Simulation summary

With DFT (r2SCAN), we obtain for gruzdevite (Cu6Hg3Sb4S12) a net magnetization of 0.00 μB/atom.

Calculations on hollandite TiO2 with r²SCAN+rVV10 yield a net magnetization of 0.00 μB/atom.

With DFT (r2SCAN), we obtain for Rb2HgO2 (I4/mmm) a net magnetization of 0.00 μB/atom.

Calculations on CsSb4F13 (C2, #5) with DFT (r2SCAN) yield a net magnetization of 0.00 μB/atom.

Calculations on ScSnH (P-6m2) with DFT (r2SCAN) yield a net magnetization of 0.00 μB/atom.

With r²SCAN+rVV10, we obtain for Cs2SnAs2 (Ibam, #72) a net magnetization of 0.00 μB/atom.

Calculations on olivine-type Na2ZnCl4 with r²SCAN+rVV10 yield a net magnetization of 0.00 μB/atom.

With DFT (r2SCAN), we obtain for Cs2PdCl2F4 (I4/mmm, #139) a net magnetization of 0.00 μB/atom.

Calculations on AcTeBr (P4/nmm, #129) with DFT (r2SCAN) yield a net magnetization of 0.00 μB/atom.

With r²SCAN+rVV10, we obtain for ZrBeB (P6_3/mmc, #194) a net magnetization of 0.00 μB/atom.

With r²SCAN+rVV10, we obtain for LiBiSn2Te4 (C2/m, #12) a net magnetization of 0.00 μB/atom.

With r²SCAN+rVV10, we obtain for Na2O2 (R-3, #148) a net magnetization of 0.00 μB/atom.